Calculated properties

amorphous GaZnO_x (Ga/Zn = 1/1), Zn atom (neighbours O at 1.87, 1.93, 1.97 and 2.10 Å; nearest metal Zn at 2.85 Å; 2.47 Å from the defect) at an O vacancy (charge +2; the missing O was bonded to 2 Ga and 2 Zn; nearest metals Ga at 2.2 Å, Zn at 2.4 Å, Zn at 2.5 Å, Ga at 2.6 Å and Ga at 3.2 Å) by LAK ΔSCF on r²SCAN geometries (remark: not checked against measurements; a learned potential made the glass; without the cell's charged background, about 0.2 eV higher per unit of positive charge) -> core-electron binding energy shift ΔCEBE of Zn 2p from the Zn mean in the defect-free film -0.02 eV
amorphous In-Zn oxide (In:Zn = 1:5), Zn atom (with a share of the trapped electrons; neighbours O at 2.01, 2.07 and 2.09 Å; nearest metal Zn at 2.61 Å; 1.6 Å from the defect) at an O vacancy (charge 0; the missing O was bonded to 4 Zn; nearest metals Zn at 1.6 Å, Zn at 1.7 Å, Zn at 1.8 Å, Zn at 2.0 Å and Zn at 3.4 Å) by HSE06 ΔSCF on r²SCAN geometries (remark: not checked against measurements; a learned potential made the glass) -> core-electron binding energy shift ΔCEBE of Zn 2p from the Zn mean in the defect-free film 0.20 eV
amorphous InZnO_x (In/Zn = 1/1), Zn atom (neighbours O at 1.92, 1.93, 1.99 and 2.10 Å; nearest metal Zn at 2.98 Å), defect-free quenched configuration #5 by LAK ΔSCF on r²SCAN geometries (remark: not checked against measurements; a learned potential made the glass) -> core-electron binding energy shift ΔCEBE of Zn 2p from the Zn mean in the defect-free film -0.25 eV
amorphous GaZnO_x (Ga/Zn = 2/1), Zn atom (with a share of the trapped electrons; neighbours O at 1.98, 2.06 and 2.22 Å; nearest metal Ga at 2.49 Å; 3.62 Å from the defect) at an O vacancy holding one H (charge -1; as H on metal; the missing O was bonded to 2 Ga and 1 Zn; nearest metals Ga at 1.7 Å, Zn at 2.0 Å, Ga at 2.5 Å, Zn at 3.0 Å and Ga at 3.1 Å) by LAK ΔSCF on r²SCAN geometries (remark: not checked against measurements; a learned potential made the glass; metals trap two of the electrons; without the cell's charged background, about 0.2 eV higher per unit of positive charge) -> core-electron binding energy shift ΔCEBE of Zn 2p from the Zn mean in the defect-free film 0.02 eV